[CCSD(T)//ωB97M-V] gas-phase reaction SnH2 → Sn + H2 (remark: not checked against measurements; the products need a change of spin): single-step barrier height in enthalpy at 298 K = 128.3 kJ/mol
[CCSD(T)//ωB97M-V] gas-phase reaction La(OMe)3 + NH3 → La(NH2)(OMe)2 + MeOH (remark: not checked against measurements; the saddle lies below the separated products; the reactants first form a complex; the barrier from the reactants' complex may be much higher): enthalpy of activation at 298 K (one step, relative to separated reactants) = -12.2 kJ/mol
[PBE0-D3(BJ)] gas-phase reaction WHCl3 → WCl2 + HCl (remark: not checked against measurements; the products need a change of spin): single-step barrier height in enthalpy at 298 K = 306.7 kJ/mol, ΔS^‡ for one step at 298 K, 1 bar = 23 J/(mol K)
[ωB97M-V//ωB97X-D3(BJ) (ωB97X-V for some structures)] gas-phase protolysis Ru(C2H5)Cp(CO)2 + HCl → Ru(C2H5)Cl(CO)2 + CpH (remark: this method missed its lab check on activation energies; part of the path wasn't followed, so the barrier may be higher; a lower saddle may exist): 298 K activation enthalpy for the singlet channel measured from the separated-reactant asymptote = 132.6 kJ/mol
[CCSD(T)//PBE0-D3(BJ)] gas-phase reaction NbCl5 + NH3 → NbCl4(NH2) + HCl (remark: not checked against measurements; the barrier from the reactants' complex may be much higher): enthalpy of activation at 298 K (one step, relative to separated reactants) = 27.7 kJ/mol
[r2SCAN-D4//PBE0-D3(BJ)] gas-phase reaction B(NEtMe)3 + HF → BF(NEtMe)2 + HNEtMe (remark: not checked against measurements; the barrier from the reactants' complex may be much higher): enthalpy of activation at 298 K (one step, relative to separated reactants) = 33.6 kJ/mol
[ωB97M-V//ωB97X-D3(BJ)] gas-phase protolysis Ir(MeCp)(cod) + HCl → Ir(cod)Cl + MeCpH, MeCpH: 1-methylcyclopentadiene, cod: 1,5-cyclooctadiene (remark: this method missed its lab check on activation energies; the saddle lies below the separated products): 298 K activation enthalpy for the singlet channel measured from the separated-reactant asymptote = 100.1 kJ/mol
[PBE0-D3(BJ)] the gas-phase reaction SbMe3 + NH3 → SbMe2(NH2) + CH4 (remark: not checked against measurements; the barrier from the reactants' complex may be much higher): enthalpy of activation at 298 K (one step, relative to separated reactants) = 180.4 kJ/mol, entropy change from separated reactants to the transition state of one step (298 K, 1 bar) = -136 J/(mol K)
[CCSD(T)//PBE0-D3(BJ)] gas-phase reaction TiMe4 + HF → TiMe3F + CH4 (remark: not checked against measurements; the reactants first form a complex; the barrier from the reactants' complex may be much higher): enthalpy of activation at 298 K (one step, relative to separated reactants) = -7.1 kJ/mol
[ωB97M-V//PBE0-D3(BJ)] gas-phase reaction Zr(MeCp)2Me(OMe) + HF → Zr(MeCp)MeF(OMe) + MeCpH (remark: not checked against measurements; the barrier from the reactants' complex may be much higher): enthalpy of activation at 298 K (one step, relative to separated reactants) = 51.4 kJ/mol, ΔG^‡ at 298 K, 1 bar for one step, referenced to isolated reactants = 93 kJ/mol, ΔG^‡ at 500 K, 1 bar for one step, referenced to isolated reactants = 123 kJ/mol, ΔG^‡ at 700 K, 1 bar for one step, referenced to isolated reactants = 154 kJ/mol
[PBE0-D3(BJ)] gas-phase reaction SnMe4 + HF → SnMe3F + CH4 (remark: not checked against measurements; the barrier from the reactants' complex may be much higher): enthalpy of activation at 298 K (one step, relative to separated reactants) = 78.8 kJ/mol, entropy change from separated reactants to the transition state of one step (298 K, 1 bar) = -130 J/(mol K)
[CCSD(T)//PBE0-D3(BJ)] gas-phase reaction SnMe3(NEt2) → SnHMe3 + EtN=CHMe (remark: not checked against measurements): single-step barrier height in enthalpy at 298 K = 246.7 kJ/mol
[r2SCAN-D4//PBE0-D3(BJ)] gas-phase reaction Ta(OMe)5 + H2S → Ta(OMe)4(SH) + MeOH (remark: not checked against measurements; the saddle lies below the separated products; the barrier from the reactants' complex may be much higher): enthalpy of activation at 298 K (one step, relative to separated reactants) = -7.1 kJ/mol
[ωB97M-V//ωB97X-D3(BJ)] the gas-phase reaction CH3CH2SH + Si(O)(OSiH3)3 → CH2CH2SH + Si(OH)(OSiH3)3, second reactant: a molecular model of a non-bridging oxygen, which is an Si-O radical; surface modeled: silica (remark: not checked against measurements): enthalpic barrier at 298 K from infinitely separated reactants along the doublet reaction path = -16.8 kJ/mol
[r2SCAN-D4//ωB97X-D3(BJ)] gas-phase formation of Al(CH₃)Cl₂ and SiH₂ClCH₃ from Al(CH₃)₂Cl and SiH₂Cl₂ via ligand exchange (remark: not checked against measurements): 298 K activation enthalpy for the singlet channel measured from the separated-reactant asymptote = 63.3 kJ/mol
[RPBE//PBE0-D3(BJ)] the gas-phase reaction Al(C2H5)Cl2 → AlHCl2 + C2H4 (remark: the same calculation in ωB97M-V missed its lab check on main-group barriers): activation enthalpy of an individual reaction step at 298 K = 141.7 kJ/mol